formula & space group & system & functional & remark & result \\
\hline
AgIn2BiSe2 & I-4m2 & - & PET-MAD-S 1.6 (machine-learned potential) & - & B0 43 GPa \\
tetragonal CdPtPd2 & P4/mmm, no. 123 & - & PET-OMat-S (machine-learned potential) & - & min. optical phonon freq. at Γ (imag. as negative) 108.9 cm-1 \\
hexagonal CaTl2As2 & P63/mmc, no. 194 & - & GGA-PBEsol & - & B0 43 GPa \\
tetragonal Zr5GaGe2 & I4/mcm, no. 140 & - & r²SCAN & - & atomic volume 20 A^3/atom \\
trigonal Ga6Se5S & P3m1, no. 156 & - & r²SCAN+D3(BJ) & - & calculated VBM–CBM gap 1.5 eV \\
Mn2Pd3Ni & C2/m & - & MACE-MPA-0 (machine-learned potential) & - & atomic volume 15 A^3/atom \\
triclinic C4H10Br2CuN10 & P-1, no. 2 & - & r²SCAN+D3(BJ) & without LO-TO splitting & highest Γ-point phonon frequency 3496 cm-1 \\
Au2AlGaO4 & R-3m & - & GAM & - & B0 139 GPa \\
tetragonal VNbO4 & I-4m2, no. 119 & - & r²SCAN & - & volumetric mass density 4.731 g/cm3; average nearest-neighbor distance ⟨dNN⟩ 1.978 Å; a 3.879 Å; unit-cell parameter c 9.695 Å; d_min(V–any atom) 1.984 Å \\
rhombohedral Ag2Cu2Zn & R-3m, no. 166 & on the lattice of Pt2Cu2Zn & GGA-PBEsol & - & density of states N(E) averaged over approximately EF ± 0.2 eV 0.267 states/eV per atom \\
IrPt2CoAl4 & Cmmm & - & r²SCAN & - & ΔHf -0.9 eV/atom \\
orthorhombic Cd3MgS2Se2 & Cmmm, no. 65 & +1% uniaxial strain along [010], other dimensions held & r²SCAN & - & energy difference ΔE with respect to the unstrained lattice 0.624 meV per atom; tension-positive uniaxial stress 1.222 GPa \\
monoclinic Ca2MoAgO6 & C2/m, no. 12 & - & r²SCAN & - & calculated VBM–CBM gap 0.0 eV \\
melilite-type Ca2ZnGe2O7 & - & - & HSE & - & calculated smallest valence-to-conduction band gap at the same k-point 4.879 eV \\
orthorhombic BiNbO4 & Cmc21, no. 36 & -1% uniaxial strain along [010] & LAK & - & harmonic mean of the directional hole effective masses 1.515 m₀ \\
Nb2AlN & P63/mmc & - & PET-OMat-S (machine-learned potential) & - & Voigt–Reuss–Hill shear modulus 79.36 GPa; Young's modulus (Voigt–Reuss–Hill average) 208.0 GPa; single-crystal elastic constant C11 237.6 GPa; single-crystal elastic constant C12 127.4 GPa; single-crystal elastic constant C13 160.6 GPa; single-crystal elastic constant C33 302.3 GPa \\